Simulation summary

Q: What does DFT (r2SCAN) give for the calcium palladium arsenide Ca₂Pd₃As₃ (space group #71)?
A: The nearest neighbours (Pd–As) is 2.42 Å, the nearest neighbours (As–As) is 2.47 Å, the nearest neighbours (Ca–As) is 3.15 Å and the nearest neighbours (Ca–Pd) is 3.15 Å.

Q: What does r2SCAN+rVV10 give for C₁₂H₆O₃ (space group #15)?
A: The nearest neighbours (C–H) is 1.08 Å, the nearest neighbours (C–C) is 1.36 Å and the nearest neighbours (C–O) is 1.36 Å.

Task: estimate the r2SCAN+rVV10 result for the palladium tin selenide PdSnSe₄ (space group #10).
Answer: nearest neighbours (Pd–Se) 2.53 Å and nearest neighbours (Sn–Se) 2.67 Å

Task: estimate the DFT (r2SCAN) result for YRhBi intermetallic (space group #216).
Answer: nearest neighbours (Rh–Bi) 2.87 Å and nearest neighbours (Y–Rh) 2.87 Å

Task: estimate the r2SCAN+rVV10 result for the francium lithium tantalum selenide Fr₂LiTaSe₄ (space group #70).
Answer: nearest neighbours (Ta–Se) 2.40 Å, nearest neighbours (Li–Se) 2.54 Å and nearest neighbours (Fr–Se) 3.74 Å

Task: estimate the DFT (r2SCAN) result for Zr2FeRh (space group P4/mmm).
Answer: nearest neighbours (Zr–Fe) 2.81 Å and nearest neighbours (Zr–Rh) 2.81 Å

Task: estimate the DFT (r2SCAN) result for cubic ErH₃.
Answer: nearest neighbours (Er–H) 2.19 Å and nearest neighbours (H–H) 2.19 Å

Q: What does r2SCAN+rVV10 give for the bismuth tin selenide BiSn₃Se₆ (space group #11)?
A: The nearest neighbours (Sn–Se) is 2.70 Å and the nearest neighbours (Bi–Se) is 2.81 Å.

Q: What does DFT (r2SCAN) give for the calcium mercury silicide CaHgSi (space group #63)?
A: The nearest neighbours (Si–Si) is 2.38 Å, the nearest neighbours (Hg–Si) is 2.78 Å and the nearest neighbours (Ca–Si) is 3.07 Å.

Q: What does r2SCAN+rVV10 give for C₁₈H₂₆N₄O₁₀S₂ (space group #2)?
A: The nearest neighbours (H–O) is 0.97 Å, the nearest neighbours (H–N) is 1.02 Å, the nearest neighbours (C–H) is 1.08 Å, the nearest neighbours (C–N) is 1.34 Å, the nearest neighbours (C–C) is 1.36 Å and the nearest neighbours (O–S) is 1.46 Å.

Task: estimate the DFT (r2SCAN) result for La₂RhPd₃Sn₄ intermetallic (space group #115).
Answer: nearest neighbours (Pd–Sn) 2.62 Å, nearest neighbours (Rh–Sn) 2.65 Å and nearest neighbours (La–Rh) 3.49 Å

Q: What does r2SCAN+U give for Sr2TmMoO6 (space group C2/m)?
A: The nearest neighbours (Mo–O) is 1.91 Å, the nearest neighbours (Tm–O) is 2.18 Å and the nearest neighbours (Sr–O) is 2.54 Å.

Q: What does DFT (r2SCAN) give for the yttrium palladium germanide YPd₂Ge (space group #62)?
A: The nearest neighbours (Pd–Ge) is 2.52 Å and the nearest neighbours (Y–Ge) is 3.00 Å.

Q: What does DFT (r2SCAN) give for CaLa₂Ni intermetallic (space group #63)?
A: The nearest neighbours (La–Ni) is 2.77 Å and the nearest neighbours (Ca–Ni) is 3.02 Å.

Task: estimate the DFT (r2SCAN) result for SrMgAu2Ge (space group Imm2).
Answer: nearest neighbours (Au–Ge) 2.57 Å, nearest neighbours (Mg–Au) 2.74 Å and nearest neighbours (Sr–Au) 3.29 Å

Task: estimate the DFT (r2SCAN) result for NiAs-type CrSb (space group #194).
Answer: nearest neighbours (Cr–Cr) 2.77 Å and nearest neighbours (Cr–Sb) 2.78 Å

Q: What does DFT (r2SCAN) give for PtCu6Ag (space group P4/mmm)?
A: The nearest neighbours (Cu–Cu) is 2.59 Å, the nearest neighbours (Pt–Cu) is 2.59 Å and the nearest neighbours (Cu–Ag) is 2.63 Å.

Task: estimate the r2SCAN+rVV10 result for AsLa₆P₂Te₃ (space group #12).
Answer: nearest neighbours (La–P) 2.97 Å, nearest neighbours (La–As) 3.04 Å and nearest neighbours (La–Te) 3.25 Å

Q: What does DFT (r2SCAN) give for Ba2Pt3AuIn4 (space group P-4m2)?
A: The nearest neighbours (Pt–In) is 2.68 Å, the nearest neighbours (Au–In) is 2.76 Å and the nearest neighbours (Ba–Pt) is 3.49 Å.

Q: What does r2SCAN+rVV10 give for Ag2PbZrCl8 (space group P-1)?
A: The nearest neighbours (Zr–Cl) is 2.45 Å, the nearest neighbours (Ag–Cl) is 2.51 Å and the nearest neighbours (Pb–Cl) is 2.82 Å.

Q: What does DFT (r2SCAN) give for Np(PO4)Cl (space group C2/m)?
A: The nearest neighbours (P–O) is 1.51 Å, the nearest neighbours (Np–O) is 2.20 Å and the nearest neighbours (Np–Cl) is 2.69 Å.

Task: estimate the r2SCAN+rVV10 result for the cesium lanthanum cerium sulfide Cs₃La₃CeS₈ (space group #166).
Answer: nearest neighbours (Ce–S) 2.75 Å, nearest neighbours (La–S) 2.89 Å and nearest neighbours (Cs–S) 3.53 Å

Q: What does DFT (r2SCAN) give for PbOsO3 (space group Fd-3m)?
A: The nearest neighbours (Os–O) is 1.96 Å and the nearest neighbours (Pb–O) is 2.61 Å.

Q: What does DFT (r2SCAN) give for Y₅Sn₃ intermetallic (space group #140)?
A: The nearest neighbours (Sn–Sn) is 3.13 Å, the nearest neighbours (Y–Y) is 3.13 Å and the nearest neighbours (Y–Sn) is 3.15 Å.

Q: What does r2SCAN+rVV10 give for the rubidium promethium protactinium selenide Rb₂Pm₂PaSe₆ (space group #12)?
A: The nearest neighbours (Pa–Se) is 2.87 Å, the nearest neighbours (Pm–Se) is 2.94 Å and the nearest neighbours (Rb–Se) is 3.44 Å.

Task: estimate the DFT (r2SCAN) result for PrCrO4Cl (space group C2/m).
Answer: nearest neighbours (Cr–O) 1.61 Å, nearest neighbours (Pr–O) 2.44 Å and nearest neighbours (Pr–Cl) 2.81 Å

Q: What does r2SCAN+rVV10 give for Cu2AuF8 (space group P-1)?
A: The nearest neighbours (Cu–F) is 1.87 Å and the nearest neighbours (Au–F) is 1.95 Å.

Task: estimate the r2SCAN+rVV10 result for K3AlTe3 (space group P21/c).
Answer: nearest neighbours (Al–Te) 2.59 Å and nearest neighbours (K–Te) 3.43 Å

Task: estimate the r2SCAN+U result for TlWF6 (space group P-1).
Answer: nearest neighbours (W–F) 1.89 Å and nearest neighbours (Tl–F) 2.95 Å

Task: estimate the DFT (r2SCAN) result for Ba3Sr3AgIn2 (space group P-62m).
Answer: nearest neighbours (Ba–Ag) 3.38 Å, nearest neighbours (Ba–In) 3.69 Å and nearest neighbours (Sr–In) 3.73 Å

Q: What does DFT (r2SCAN) give for TiTa₂Au intermetallic (space group #99)?
A: The nearest neighbours (Ta–Ta) is 2.79 Å, the nearest neighbours (Ti–Ta) is 2.81 Å and the nearest neighbours (Ti–Au) is 2.82 Å.

Task: estimate the DFT (r2SCAN) result for K3Np2TiS6 (space group C2/m).
Answer: nearest neighbours (Ti–S) 2.59 Å, nearest neighbours (Np–S) 2.80 Å and nearest neighbours (K–S) 3.14 Å